Calculations on hexagonal MnRhGa [P6₃/mmc, #194] with r2SCAN yield an interband ε2 (3 eV) of 10 and an interband ε2 (5 eV) of 8.1.

Calculations on monoclinic Fr₃Rb₂Br₅ [C2/m, #12] with r²SCAN+rVV10 yield a formation energy of -1.95 eV per atom.

Calculations on orthorhombic Rh₅GeSi₂ [Pbam, #55] with r2SCAN yield a mean interband ε2 from 800 to 2500 nm of 36.

With r2SCAN, we obtain for monoclinic Nb₃O₇F [Cm, #8] an electrons per atom (filled shells, Nb 4d) of 2.4, a band centre from the valence band top (filled shells, Nb 4d) of -3.84 eV, an electrons per atom (filled shells, O 2p) of 4.8, a band centre from the valence band top (filled shells, O 2p) of -2.50 eV, an electrons per atom (filled shells, F 2p) of 5.6 and a band centre from the valence band top (filled shells, F 2p) of -4.04 eV.

Calculations on tetragonal CaZn₂Al₆ [P4/mmm, #123] with r2SCAN yield a reflectance (450 nm) of 78 %, a reflectance (550 nm) of 76 %, a reflectance (633 nm) of 78 % and a reflectance (650 nm) of 78 %.

Calculations on BeInAlS4 [I-4] with r2SCAN yield a formation energy of -1.07 eV per atom.

Calculations on tetragonal La₈SnBi₅ [I4̄, #82] with r²SCAN+rVV10 yield an electrons per atom (filled shells, La 5d) of 2.1, a band centre from the Fermi level (filled shells, La 5d) of -1.98 eV, an electrons per atom (filled shells, La 4f) of 0.1, a band centre from the Fermi level (filled shells, La 4f) of -1.55 eV, an electrons per atom (filled shells, Sn 5s) of 1.3 and a band centre from the Fermi level (filled shells, Sn 5s) of -7.05 eV.

With r2SCAN, we obtain for orthorhombic LaIrO₃ [Pnma, #62] an elastic constant (C44) of 32.0 GPa, an elastic constant (C55) of 113 GPa and an elastic constant (C66) of 59.4 GPa.

With r2SCAN, we obtain for tetragonal Na₃VS₄ [P4̄2₁c, #114] an electron density of states mass of 3.2 m_e, an effective density of conduction states at 300 K of 1.4e+20 per cm³, a distance to the next conduction band of 0.00 eV, a hole mass of 4.0 m_e, a hole density of states mass of 4.5 m_e and an effective density of valence states at 300 K of 2.4e+20 per cm³.

With r2SCAN, we obtain for Dy3Au3Sb4 [I-43d] a shear modulus of 43.8 GPa, a Young's modulus of 113 GPa, a Poisson ratio of 0.29, a density of 10.8 g/cm³, a hydrostatic bulk modulus of 88.6 GPa and a universal anisotropy index of 0.01.

With r²SCAN+U+rVV10, we obtain for triclinic BaMnSn₂Br₈ [P1̄, #2] a magnetic moment of 0.00 μB per atom.

With r2SCAN, we obtain for Fe3Ir [Pmmn] a plasma frequency of 3.21 eV, a rms Fermi velocity of 2.69 ×10⁵ m/s, a resistivity times mean free path of 13.6 ×10⁻¹⁶ Ω m², a lowest plasma frequency of 2.55 eV, a highest plasma frequency of 3.66 eV and a resistivity times mean free path along best axis of 10.2 ×10⁻¹⁶ Ω m².

With r2SCAN, we obtain for Sc2HfCu [P4/mmm] an interband ε2 (0.5 eV) of 51, an interband ε2 (0.75 eV) of 38, an interband ε2 (1 eV) of 41, an interband ε2 (1.25 eV) of 32, an interband ε2 (1.5 eV) of 23 and an interband ε2 (2 eV) of 13.

Calculations on hexagonal V₄GaSnC₂ [P6̄m2, #187] with r2SCAN yield a shear modulus of 106 GPa, a Young's modulus of 261 GPa, a Poisson ratio of 0.24, a density of 6.88 g/cm³, a hydrostatic bulk modulus of 165 GPa and a universal anisotropy index of 0.07.

Calculations on orthorhombic LaMn₅P₃ [Cmcm, #63] with r2SCAN yield a calculated band gap of 0.00 eV.

Calculations on rhombohedral ZrTi₆Sn₄ [R3̄m, #166] with r2SCAN yield a sizes of spin moments (with spin-orbit coupling, Ti) of 0.70 μB.

With r²SCAN+rVV10, we obtain for C6H2O2N2Cl2 [P-1] an electrons per atom (filled shells, N 2p) of 2.4, a band centre from the valence band top (filled shells, N 2p) of -5.38 eV, an electrons per atom (filled shells, Cl 3p) of 5.0 and a band centre from the valence band top (filled shells, Cl 3p) of -3.55 eV.

With r²SCAN+rVV10, we obtain for monoclinic Tl₂ThI₂Br₄ [C2/m, #12] a volume of 38.0 Å³ per atom.

With r2SCAN, we obtain for tetragonal ScCrRu₄Ga₂ [P4/mmm, #123] a nearest neighbours (Cr–Ru) of 2.57 Å, a nearest neighbours (Ru–Ga) of 2.57 Å and a nearest neighbours (Sc–Ru) of 2.69 Å.

Calculations on monoclinic Sc₆SbS₅ [C2/m, #12] with r2SCAN yield a width of hyperbolic range of 0.00 eV and a mean interband ε2 from 800 to 2500 nm of 21.

Calculations on triclinic Na₂In₂(HPO₄)₄·H₂O [P1̄, #2] with r²SCAN + SOC yield a r2SCAN gap with the coupling of 4.82 eV.

Calculations on tetragonal Hf₂Ir₂Sn [P4/mbm, #127] with r2SCAN yield a colour CIELAB (L*) of 76, a colour CIELAB (a*) of 0.00, a colour CIELAB (b*) of 0.00 and a colour CIELAB (C*) of 0.00.

With r2SCAN, we obtain for Au3InGaSb [P21/m] a plasma frequency of 5.97 eV, a rms Fermi velocity of 9.07 ×10⁵ m/s, a resistivity times mean free path of 13.3 ×10⁻¹⁶ Ω m², a lowest plasma frequency of 4.61 eV, a highest plasma frequency of 6.85 eV and a resistivity times mean free path along best axis of 10.6 ×10⁻¹⁶ Ω m².

With r2SCAN, we obtain for cubic SrHg₄F₁₂ [Im3̄, #204] a plasma frequency of 2.49 eV, a rms Fermi velocity of 3.68 ×10⁵ m/s, a resistivity times mean free path of 29.6 ×10⁻¹⁶ Ω m² and a spin polarisation of current of -15 %.

Calculations on Cs3GaBr4 [Pmn21] with r²SCAN+rVV10 yield a field gradient Vzz (Ga) of 5.15 ×10²¹ V/m², a field gradient's asymmetry (Ga) of 0.69, a quadrupole coupling size (Ga) of 21.3 MHz and a highest NQR line (Ga) of 11.5 MHz.

Calculations on rhombohedral CrTiN₂ [R3̄m, #166] with r2SCAN yield an interband ε2 (3 eV) of 10 and an interband ε2 (5 eV) of 8.3.

Calculations on trigonal Cu₂FeIrO₄ [P3̄m1, #164] with r²SCAN+U yield a mean Bader basin volume (Cu) of 15.4 Å³, a mean Bader basin volume (Fe) of 7.9 Å³, a mean Bader basin volume (Ir) of 13.3 Å³ and a mean Bader basin volume (O) of 10.8 Å³.

With r²SCAN+rVV10, we obtain for C13H9BF2N2O [Cc] an elastic constant (C46) of 3.4 GPa.

With r2SCAN, we obtain for TaPd6Sn [P4/mmm] a unscreened plasma energy of free electrons of 3.01 eV, a sunlight absorbed by an opaque piece of 39 %, a daylight through a 10 nm film of 12 %, a width of hyperbolic range of 0.00 eV and a mean interband ε2 from 800 to 2500 nm of 36.

With r2SCAN, we obtain for trigonal BaPdMoO₆ [P312, #149] a volume of 15.1 Å³ per atom.

Calculations on monoclinic Y₃Pd₄In₇ [C2/m, #12] with r2SCAN yield an interband ε2 (0.5 eV) of 81, an interband ε2 (0.75 eV) of 66, an interband ε2 (1 eV) of 45, an interband ε2 (1.25 eV) of 34, an interband ε2 (1.5 eV) of 28 and an interband ε2 (2 eV) of 17.

With r2SCAN, we obtain for rhombohedral Sr₂ZnSbO₆ [R3̄, #148] a site moments (Zn) of 0.09 μB and a site moments (O) of 0.15 μB.